{"compound": "Al2LuYO6", "space_group": "No. 164", "method": "RPBE", "hole mass (harmonic mean over directions) [m_e]": 1.221}